{"formula": "near-interfacial O_i defect in an a-ZrO2/a-Al2O3 stack", "case": "5.3 Å into the amorphous ZrO2 from interface 1, bonded to 3 Zr at charge +2, bonded to 3 Zr at charge -2", "xc": "HSE06", "remark": "one site in one model; a metastable level; the glass itself may hold the carrier; its depth differs with its charge; this method missed its lab check", "transition level above valence band of amorphous ZrO2 (+1/0) [eV]": 0.47, "transition level below conduction band of amorphous ZrO2 (+1/0) [eV]": 4.59, "transition level above valence band of amorphous Al2O3 (+1/0) [eV]": 0.49, "transition level below conduction band of amorphous Al2O3 (+1/0) [eV]": 4.94}
{"formula": "V_O defect in the interface region of a-ZrO2 on a-SiO2", "case": "0.3 Å into the amorphous ZrO2 from interface 1", "xc": "r²SCAN", "remark": "one site in one model; a lower structure may be missing; the same calculation in HSE06 missed its lab check", "transition level above valence band of amorphous ZrO2 (+2/0) [eV]": 2.54}